{"formula": "the aqueous cleavage of the Ga-As bond of GaCl2(H2O)-AsH2 (a cluster model of GaAs) by OH⁻", "case": "3 further explicit waters, etchant at 1 mol/L, an alternative to the lowest path found, hydrolysis", "xc": "ωB97M-V/SMD//B3LYP-D4", "remark": "this method missed its lab check; the metal has fewer neighbors than in many solids, so may react far more easily than its film; the metal may hold too few waters; ωB97M-V's barriers on metals are below measured ones", "free energy of activation ΔG_act (25 °C, max. rise from reactants or any prior minimum) [kJ mol⁻¹]": 128.9}
{"formula": "alpha-quartz SiO2", "sg": "P3221", "case": "vacancy of O next to a vacancy of Si, net spin 1 μB at charge -1 and 0 μB at charge -2", "xc": "HSE06", "remark": "it has rearranged away from the named sites; such values missed their lab check", "relaxation energy in charge state -1, from the equilibrium geometry of charge state -2 [eV]": 1.34, "Huang-Rhys parameter for charge state -1, from the relaxed geometry of charge state -2": 30, "effective phonon energy at charge -1, -1/-2 configuration coordinate [meV]": 36, "relaxation energy in charge state -2, from the equilibrium geometry of charge state -1 [eV]": 1.42, "Huang-Rhys parameter for charge state -2, from the relaxed geometry of charge state -1": 31, "effective phonon energy at charge -2, -1/-2 configuration coordinate [meV]": 38}
{"formula": "an isolated pair of neutral B and Mg atoms", "case": "lowest electronic state found, relative to the separate atoms", "xc": "scalar-relativistic CCSD(T)", "remark": "not checked against measurements", "pair potential V(r) at r = 0.3 Å [eV]": 692.7, "pair potential V(r) at r = 0.35 Å [eV]": 497.9, "pair potential V(r) at r = 0.4 Å [eV]": 361.5, "pair potential V(r) at r = 0.45 Å [eV]": 265.3, "pair potential V(r) at r = 0.5 Å [eV]": 197.3, "pair potential V(r) at r = 0.6 Å [eV]": 114.0}
{"formula": "hydroxylated monoclinic HfO2(-111), with 2.3 terminal OH and 2.3 bridging OH per nm²", "case": "O atom (in C8H11O2Si; bonded to C and Si, and to Hf of the surface; one of 2 alike) of the adsorbed product of the step O-H* + SiPh(OMe)3 → O-SiPh(OMe)2* + MeOH, coverage 0.76 per nm²", "xc": "PBEsol ΔSCF on r²SCAN+rVV10 geometries", "remark": "its lab check passed, but had no case like this; the product may have lower forms", "O 1s core-level binding energy (CLBE, from the surface's pre-adsorption vacuum level, aligned to one measured peak) [eV]": 537.18, "O 1s CLS relative to the substrate component [eV]": 1.84}
{"formula": "transition state in the aqueous cleavage of the Hf-O bond of Hf(OH)3-OHf(OH)3 (a cluster model of HfO2) by water (helped by NH3)", "case": "3 further explicit waters, etchant at 1 mol/L, hydrolysis; at this point: Hf-O breaks", "xc": "B3LYP-D4/C-PCM", "Hf–O(leaving group) distance [angstrom]": 3.063, "magnitude of the unstable-mode frequency [cm⁻¹]": 98}
{"formula": "F⁻-mediated aqueous-phase reaction of H2O with the silicon cluster model Si(SiH3)F2-SiH3 that breaks the Si–Si bond", "case": "3 further explicit waters, etchant at 1 mol/L, associative path", "xc": "DLPNO-CCSD(T)/CBS//B3LYP-D4 plus ωB97M-V/SMD solvation", "remark": "this method missed its lab check", "complexation free energy at 25 °C (reactant complex minus separated reactants) [kJ mol⁻¹]": 29.5, "G_rel of the 1st TS (Si–O formation with 2-fold H transfer, 25 °C, separated reactants as reference) [kJ mol⁻¹]": 54.1, "free-energy difference at 25 °C (first intermediate, an adduct, minus separated reactants) [kJ mol⁻¹]": 16.9, "ΔG(separated reactants → TS2) for Si–Si bond cleavage at 25 °C [kJ mol⁻¹]": 68.1, "relative free energy of the bond-cleaved second intermediate bearing a new group on its center (25 °C, sum of isolated reactants set to zero) [kJ mol⁻¹]": 53.5, "G(product complex) − G(separated reactants) at 25 °C [kJ mol⁻¹]": -97.2}
{"formula": "P-Ti3AlC", "case": "r2SCAN structure", "xc": "PBEsol + Boltzmann transport with a constant mean free path", "remark": "the same calculation in r2SCAN missed its lab check; the lattice has imaginary phonons at 295 K in one or more functionals", "apparent carrier density 1/(e·abs(⟨RH⟩)) at 295 K [×10²² cm⁻³]": 2.94, "Hall mobility μH at 295 K per nanometer of mean free path [cm²/(V s)]": 1.31}
{"formula": "hydroxylated anatase TiO2(001) slab with 4.7 terminally bound OH per nm² of surface", "case": "Ti atom (in C9H21O6Ti; bonded to 3 O, and to 2 O of the surface) of the adsorbed product of the step O-Ti(OiPr)3* + O3 → O-Ti(OiPr)2(OCMe2-OOOH)* (earlier: Ti(OiPr)4 binds at O-H and loses OiPr as iPrOH), coverage 0.78 per nm²", "xc": "PBEsol ΔSCF on r²SCAN+rVV10 geometries", "remark": "its lab check passed, but had no case like this; the real surface's full reconstruction is left out; its calibration, in a metal, may not carry over; the product may have lower forms; less sure for a transition metal in a compound", "Ti 2p3/2 core-level binding energy (CLBE, from the surface's pre-adsorption vacuum level, aligned to one measured peak) [eV]": 462.26}
{"formula": "elementary step SiCl3N(C(CH3)(NCH3))(CH3)* → SiCl3* + Me-amd* over Si-terminated RhSi(011) (structure type MnP, b < a < c setting)", "case": "Me-amd: N,N'-dimethylacetamidinate", "xc": "r²SCAN+rVV10//rev-vdW-DF2", "remark": "not checked against measurements; a lower, chelated state may have been missed", "ΔEr (each adsorbed species calculated separately) [eV]": -1.15}
{"formula": "orthorhombic Y-Sn compound YSn2", "sg": "Cmcm", "case": "r2SCAN structure, axes c < a < b", "xc": "HSE06 + Boltzmann transport with a constant mean free path", "remark": "the same calculation in r2SCAN missed its lab check; the mean Hall coefficient's sign depends on the scattering that is assumed", "ordinary RH at 295 K (H ∥ a, low-field limit, negative if electron-like) [×10⁻¹⁰ m³/C]": 0.529, "ordinary low-field Hall coefficient RH for B ∥ b at 295 K (negative for electrons) [×10⁻¹⁰ m³/C]": 0.543, "low-field ordinary Hall coeff. (295 K, B ∥ c, n-type negative) [×10⁻¹⁰ m³/C]": 0.596, "orientationally averaged weak-field ordinary Hall coefficient at 295 K [×10⁻¹⁰ m³/C]": 0.556}
{"formula": "a-Ta2O5 (4.7 OH/nm²)", "case": "reaction C4H10O3P* + H2O → BuPO3H2 + OH* at a full inhibitor layer of butylphosphonic acid (bound by BuPO3H2 + OH* → PC4H10O3* + H2O; 4.7 per nm²), 1.27 nm² cell, gas at 10 Pa", "xc": "transition-state theory on r²SCAN+rVV10", "remark": "this method missed its lab check on layers' densities and losses; one patch of a glass that a learned potential made; the reference surface relaxed to a lower form; the slab has a lower form", "Arrhenius desorption energy E_des of the gaseous product, T = 250 °C [eV]": 1.86, "log10 of the pre-exponential of the product desorption step in s⁻¹ at 250 °C": 22.0, "250 °C desorption rate constant of the gaseous product, as log10(k/s⁻¹)": 4.1}
{"formula": "bare (0001) face of ruthenium", "case": "reaction [C2H3O2]* + Hf(NMe2)4 → NMe2* + [C2H3O2]Hf(NMe2)3* (Hf(NMe2)4 = tetrakis(dimethylamido)hafnium) at a full inhibitor layer of acetic acid (bound by AcOH → C2H3O2* + ½ H2; 7.6 per nm²), less one molecule per cell,, 1.57 nm² cell, gas at 10 Pa", "xc": "transition-state theory on rev-vdW-DF2//r²SCAN+rVV10", "remark": "not checked against measurements; a product has no bond to the surface, and might desorb; with estimated vibrations", "log10 of the net turnover frequency in s⁻¹ at 150 °C, neglecting competing reactions": -28.0, "log10 of the net turnover frequency in s⁻¹ at 250 °C, neglecting competing reactions": -23.9, "log10 of the net turnover frequency in s⁻¹ at 350 °C, neglecting competing reactions": -21.1}